Calculated properties

r2SCAN gives La4Ni17Ru3 (P-62m) (remark: the magnetic order is undecided) a net magnetization of 0.4 μB/atom.